DFT results

| compound | symmetry | system | measured | method | bulk modulus K [GPa] |
|---|---|---|---|---|---|
| zinc blende mercury telluride | - | on the lattice of CdTe | unstrained HgTe (zincblende, F-43m): bulk modulus 42.3 GPa | PBE | 37 |
| tetragonal C2NbTi | #123 | - | - | PBE | 278 |
| trigonal Cu2GeO4Sn | #164 | - | - | MACE-MPA-0 (machine-learned potential) | 106 |
| rhombohedral Pb7SiSn2 | #160 | - | - | PBE | 29 |